First-principles data

Cu3AgIr (Cm, #8), +2.4% (001) biaxial strain; PET-OMAD-S (machine-learned potential); average volume per atom: 14 Å³ per atom